Computed values

compound; space group; case; method; ¹¹B isotropic HFCC [MHz]; A_dip(¹¹B) (A∥ = A_iso + 2A_dip) [MHz]; e²qQ/h for ¹¹B [MHz]; Voronoi atomic spin population ρ [electrons]
h-boron nitride; P63/mmc, no. 194; N_B–O_N center, at the measured lattice, charge 0, spin 1/2, about Cs symmetry, nucleus: B with 3 N at 1.46 to 1.48 Å, 2.49 Å from the atom with the most spin, mean of 2 alike; DD-PBE0 on HSE06 geometries; 11.4; 2.69; 3.47; 0.037